NbCa3LiN4 (No. 15) by r2SCAN meta-GGA -> formation energy from the elements -1.21 eV atom⁻¹
LuCsO2 (No. 155) by r2SCAN meta-GGA -> cell volume per atom 22.8 A^3/atom
Mg2SrCl6 (No. 162) by r²SCAN, of the electrons alone, at long wavelengths -> birefringence δ 0.013, refractive index (RI) 1.653
SnGaBaH (No. 164) by r2SCAN meta-GGA -> net magnetic moment μ 0.00 μB/atom
Nb2Mo2O11 (C2) by r²SCAN, of the electrons alone, at long wavelengths -> birefringence δ 0.229, refractive index (RI) 2.237
Hf3Nb4Ag (P4/mmm) by anisotropic Eliashberg theory in PBEsol -> anisotropic Eliashberg Tc 7.0 K
GaTeI (No. 156) by r²SCAN+rVV10, averaged at 300 K -> average effective mass of holes 1.55 m0
BiAu3Rb2 (No. 160) by r²SCAN+rVV10 -> net magnetic moment μ 0.00 μB/atom
CuIrLi2 (No. 187) by r2SCAN meta-GGA -> calculated bandgap 0.00 eV
ordered KSn0.5Ge0.5H3 (No. 6) by r²SCAN+rVV10 -> cell volume per atom 17.2 A^3/atom
K2TeCl4 (No. 123) by r2SCAN meta-GGA -> net magnetic moment μ 0.00 μB/atom
Ba3N2H4 (No. 166) by r²SCAN+rVV10 -> formation energy from the elements -0.69 eV atom⁻¹
PbSbO2I (No. 63), element: Sb by r²SCAN+rVV10, harmonic -> min. optical phonon freq. at Γ (DFT-r2SCAN, neg. if imag.) 57 cm^-1, maximum Γ-point phonon frequency ω_max (r²SCAN, no non-analytic term correction) 542 cm^-1, lowest wavenumber of the cell-doubling phonons calculated with r2SCAN (negative if imaginary) 30 cm^-1, softest unstable phonon frequency calculated with the r2SCAN functional (negative, or 0 if there is none) 0 cm^-1, ω_max (r2SCAN) 570 cm^-1, mean phonon wavenumber at the r²SCAN level 204 cm^-1
Na4Si5O12 (No. 46) by r²SCAN+rVV10 -> ρ 2.51 g/cm^3, formation energy with respect to competing phases 24 meV/atom, atomization energy per atom 5.77 eV atom⁻¹
CaV2O6 (I4/mmm) by r2SCAN meta-GGA -> calculated minimum direct band gap 1.76 eV
BaPtSb (P-6m2) by DFT (PBEsol) -> logarithmic average phonon frequency ω_log 6.9 meV, intrinsic London penetration depth 63 nm, superconducting coherence length in the clean limit 119 nm, superconducting gap anisotropy on the Fermi surface 45 %, λ × mean-squared phonon energy 62 meV²